First-principles data

| compound | space group | system | theory | result |
|---|---|---|---|---|
| Mo2WO6 | No. 136 | - | DFT (PBEsol) | D(E) averaged from about 0.4 eV below to about 0.4 eV above EF 0.354 states/eV per atom |
| Ta2NbP | Cmcm | (010) surface, 14.4 Å film | DFT (r2SCAN) | mean nearest-neighbour distance 2.547 Å; slab thickness d between the centres of the outermost atoms 12.98 Å; min. internuclear distance 2.472 Å |